Ba2UNiO6 [Fm-3m] by PBEsol (remark: doubtful) -> directional harmonic mean hole mass ⟨1/mh*⟩⁻¹ 1.774 m0